Task: estimate the GGA-PBE result for a neutral Mg vacancy (5-fold site) in SnMg4SiO8 [P2/m] (simulation box of 28 atoms) (remark: doubtful).
Answer: M_tot per cell 2.001 μB

Task: estimate the rVV10 result for a N atom occupying a Se lattice site (next to 3 Mo) in ordered W0.5Mo0.5Se2 [P-6m2] (1 out of 16) (remark: doubtful: the moment doesn't fit the electron count, so bands are partly filled on this k-mesh).
Answer: M_tot per cell 0.556 μB and largest on-site spin moment 0.068 μB

Task: estimate the GGA-PBE result for an Ag atom occupying a Pt lattice site (next to 1 Ge, 3 Si and 4 Zr) in Pt2Zr2GeSi [R3m] (1 out of 8) (remark: doubtful).
Answer: M_tot per cell 0.303 μB and largest on-site spin moment 0.017 μB

Task: estimate the r²SCAN result for a neutral N vacancy (site 1 of 4) in ScAl5N6 (scandium aluminum nitride) [R3] (simulation box of 24 atoms).
Answer: M_tot per cell 0.999 μB and largest on-site spin moment 0.061 μB

Task: estimate the PBE+U result for a Li atom occupying a Zn lattice site in ordered Mg0.75Zn0.25O [Pm-3m] (1 out of 8) (remark: doubtful).
Answer: M_tot per cell 0.259 μB and largest on-site spin moment 0.021 μB

Task: estimate the revPBE result for neutral H in an interstitial position in MoCoSi (molybdenum cobalt silicide) [F-43m] (simulation box of 24 atoms).
Answer: M_tot per cell 0.023 μB and largest on-site spin moment 0.003 μB

Q: What does DFT-LDA give for a Sb atom occupying a Se lattice site (site 3 of 5) in ordered WSe1.25Te0.75 [P3m1] (1 out of 15) (remark: doubtful)?
A: The M_tot per cell is 0.212 μB and the largest on-site spin moment is 0.046 μB.

Task: estimate the DFT-LDA result for a neutral F interstitial in tetragonal MgF2 (simulation box of 24 atoms).
Answer: M_tot per cell 1 μB and largest on-site spin moment 0.411 μB

Q: What does HSE give for Bi substituting for Te (next to 2 Cd, 1 Mg and 1 Zn) in MgCd2ZnTe4 [Amm2] (1 in 16) (remark: doubtful)?
A: The M_tot per cell is 1 μB.

Task: estimate the GGA-PBEsol result for a neutral Hf vacancy in Y2Hf2O7 (yttrium hafnium oxide) [C2/m] (simulation box of 33 atoms).
Answer: M_tot per cell 4 μB and largest on-site spin moment 0.785 μB

Q: What does r2SCAN+rVV10 give for Al2B12CN13 [P1] (far pair)?
A: The M_tot per cell is 2 μB and the largest on-site spin moment is 0.264 μB.

Task: estimate the RPBE result for a neutral Na vacancy (site 4 of 4) in Na6Cl5Br [P2/m] (simulation box of 24 atoms).
Answer: M_tot per cell 1 μB and largest on-site spin moment 0.160 μB

Task: estimate the PBE+D3(BJ) result for Ga12SbTe8Se3 [P3] (dopants far apart) (remark: doubtful).
Answer: M_tot per cell 0.249 μB, largest on-site spin moment 0.022 μB and defect–defect interaction energy (negative if attractive) 0.158 eV

Q: What does GGA-PBEsol give for a P atom occupying a S lattice site in a sheet of GeS (1 out of 16) (remark: doubtful)?
A: The M_tot per cell is 0.492 μB and the largest on-site spin moment is 0.042 μB.

Q: What does r2SCAN+D3(BJ) give for a N atom occupying a C lattice site (site 2 of 3) in SnC (tin carbide) [P6_3mc] (1 out of 18) (remark: doubtful: the moment doesn't fit the electron count, so bands are partly filled on this k-mesh)?
A: The M_tot per cell is 0.500 μB and the largest on-site spin moment is 0.049 μB.

Task: estimate the GGA-PBE result for a Pd atom occupying a Co lattice site in B2 FeCo [Pm-3m] (with 12.5% palladium).
Answer: M_tot per cell 35.15 μB and largest on-site spin moment 2.808 μB

Task: estimate the GGA-PBEsol result for a W atom occupying a Nb lattice site in KLi4NbO5 (potassium lithium niobium oxide) [P-1] (1 out of 4).
Answer: M_tot per cell 1 μB

Q: What does GGA-PBE give for a Cu atom occupying a Ca lattice site (site 3 of 3) in rhombohedral Ca3SiO5 [R3m] (1 out of 9)?
A: The M_tot per cell is 1 μB and the largest on-site spin moment is 0.518 μB.

Task: estimate the GGA-PBEsol result for Bi substituting for Mo (next to 6 S) in MoSeS [P-3m1] (1 in 12) (remark: doubtful).
Answer: M_tot per cell 0.084 μB and largest on-site spin moment 0.021 μB

Task: estimate the GGA-PBEsol result for a Ga atom occupying a Sn lattice site in SnMg2SiN4 [I-4] (1 out of 4).
Answer: M_tot per cell 0.935 μB and largest on-site spin moment 0.102 μB

Q: What does r²SCAN give for a neutral O vacancy (site 2 of 4) in K3Ta2NbO9 (potassium tantalum niobium oxide) [P4/mmm] (simulation box of 30 atoms) (remark: doubtful: the moment doesn't fit the electron count, so bands are partly filled on this k-mesh)?
A: The M_tot per cell is 1.051 μB and the largest on-site spin moment is 0.175 μB.

Q: What does GGA-PBEsol give for Zr substituting for Bi in LaBiAl2O6 [R32] (1 in 4) (remark: doubtful)?
A: The M_tot per cell is 0.174 μB and the largest on-site spin moment is 0.024 μB.

Q: What does DFT-LDA give for a vanadium atom occupying a Mo lattice site in a sheet of MoSe2 (molybdenum selenide) (with 25% vanadium) (remark: doubtful: the moment doesn't fit the electron count, so bands are partly filled on this k-mesh)?
A: The M_tot per cell is 0.520 μB and the largest on-site spin moment is 0.268 μB.

Task: estimate the GGA-PBE result for a N atom occupying an O lattice site (site 1 of 2) in Li4ZrO4 (lithium zirconium oxide) [Cmcm] (with 6.25% nitrogen).
Answer: M_tot per cell 1 μB and largest on-site spin moment 0.713 μB

Q: What does revPBE+D3(BJ) give for a neutral P vacancy in β-Li3PO4 (simulation box of 32 atoms)?
A: The M_tot per cell is 5 μB and the largest on-site spin moment is 1.159 μB.

Task: estimate the DFT-LDA result for a Co atom occupying a Ti lattice site (site 2 of 2) in Ti2NbVO8 (titanium niobium vanadium oxide) [P1] (1 out of 6) (remark: doubtful: the moment doesn't fit the electron count, so bands are partly filled on this k-mesh).
Answer: M_tot per cell 4.416 μB and largest on-site spin moment 1.658 μB

Q: What does GGA-PBEsol give for a neutral Te antisite on the Mn site in MnZnTe2 (manganese zinc telluride) [R3m] (simulation box of 28 atoms) (remark: not the ground state)?
A: The M_tot per cell is 28 μB and the largest on-site spin moment is 4.180 μB.

Task: estimate the r2SCAN+D3(BJ) result for a neutral P vacancy (site 2 of 2) in ordered GaP0.75As0.25 [Amm2] (simulation box of 32 atoms) (remark: doubtful: the moment doesn't fit the electron count, so bands are partly filled on this k-mesh).
Answer: M_tot per cell 0.889 μB and largest on-site spin moment 0.075 μB

Q: What does DFT-LDA give for a neutral Al vacancy in B3 AlP (simulation box of 54 atoms) (remark: doubtful: the moment doesn't fit the electron count, so bands are partly filled on this k-mesh)?
A: The M_tot per cell is 1.25 μB and the largest on-site spin moment is 0.211 μB.

Task: estimate the DFT-LDA result for a Ni atom occupying a Cu lattice site in delafossite InCuO2 [R-3m] (1 out of 7).
Answer: M_tot per cell 1.074 μB and largest on-site spin moment 0.901 μB

Task: estimate the AM05 result for a neutral In vacancy in a sheet of InTe (36-atom cell) (remark: doubtful).
Answer: M_tot per cell 0.002 μB and largest on-site spin moment 0.000 μB

Q: What does DFT-LDA give for a neutral O vacancy (site 2 of 5) in AlPb2TaO6 (aluminum lead tantalum oxide) [Pmm2] (simulation box of 40 atoms)?
A: The M_tot per cell is 0.000 μB and the largest on-site spin moment is 0.000 μB.